DFT results

Q: What does HSE06 ΔSCF on r2SCAN+rVV10 geometries give for a surface Hf atom (bonded to 4 O and 2 F, and to Cl of the adsorbate; 1.1 Å below the adsorbate-free surface's top heavy atom) beside intact adsorbed TiCl4 on fluorinated (001)-oriented m-HfO₂ slab with 7.6 bridge-bonded F atoms per nm² (surface concentration Γ = 0.95 nm⁻²) (remark: its lab check passed, but had no case like this; one of several forms of this termination; the surface is metastable, as it has a lower form; its calibration, in a metal, may not carry over; less sure for a transition metal in a compound)?
A: The core-level Hf 4f7/2 binding energy (from the vacuum level of the adsorbate-free surface, calibrated to one measured line) is 23.12 eV.